DFT results

Compound	Case	Theory	Remark	Result
bare InP(110) surface	etch step ClF3(g) → ClF2 (on 2 In) + F (on 1 P) (ClF3 breaking its Cl-F bond), 1.47 nm² cell	ωB97M-V//r²SCAN+rVV10	not checked against measurements	reaction energy ΔEr from the isolated reactants to the product -5.05 eV
Si₂Ge≡Ge• centre near the SiO₂/relaxed Si₀.₅Ge₀.₅(001) interface	0.5 Å into the Si0.5Ge0.5 from interface 2, total charge 0, reaction: Ge• + NH3 → Ge-NH2 + H	RPBE + transition-state theory with a kT/h prefactor	one path at one site in one model; the bonds that change differ from those named; the released atom ends up bonded, not free; not checked against measurements	base-10 logarithm of the reverse rate constant (s⁻¹) including zero-point energy at 125 °C 10.5; base-10 logarithm of the reverse rate constant (s⁻¹) including zero-point energy at 400 °C 11.7